We ran r2SCAN meta-GGA on BaPd2Zn5 (Immm) (on the lattice of BaPd2Al5) and found that its theoretical band gap is 0.0 eV.

We ran r2SCAN meta-GGA on NbMo7 (P4/mmm, no. 123) (P = 10 GPa) and found that its volume change is -3.502 %.

We ran DFT (PBEsol) on HfNb2WC3 (R3m) (at 3 GPa) and found that its average volume per atom is 12 A^3/atom.

When B6As5Sb (Cm, no. 8) (-1% equibiaxial strain in (001)) is calculated with r2SCAN meta-GGA, the CBM effective mass is 0.29 mₑ.

When C8H5ClAs4 (P-1, no. 2) is calculated with PET-OMat-S+D3(BJ) (machine-learned potential) (remark: doubtful: it relaxed to a cell whose proportions differ from the given one's by over 8%), the G_H is 6.85 GPa, the E_VRH is 17.51 GPa and the ν_VRH is 0.278.

We ran DFT-LDA on Cs2NaCrF6 (Fm-3m) and found that its total magnetic moment per atom is 0.3 μ_B/atom.

When CsBe4P3 (P4/mmm, no. 123) is calculated with MACE-MPA-0 (machine-learned potential), the c44 is 36.24 GPa, the ν_VRH is 0.235, the polycrystalline P-wave velocity is 5.848 km s⁻¹, the shear sound speed (polycrystalline) is 3.443 km s⁻¹ and the θ_D from elastic constants is 441.8 K.

When Hf4Ni4TlInSb2 (I-4) (on the lattice of Hf4Pt4TlInSb2) is calculated with MN12-SX, the theoretical band gap is 0.4 eV.